gaseous Si(SiH3), name: (silyl)silicon
functional: binary-encounter-Bethe (BEB) theory on G0W0 levels//ωB97X-D3(BJ)
remark: not checked against measurements
50 eV total electron ionisation (EI) cross-section: 9.44 Å²
70 eV total electron ionisation (EI) cross-section: 9.11 Å²
100 eV total electron ionisation (EI) cross-section: 8.19 Å²
200 eV total electron ionisation (EI) cross-section: 5.80 Å²
500 eV total electron ionisation (EI) cross-section: 3.12 Å²
1000 eV total electron ionisation (EI) cross-section: 1.83 Å²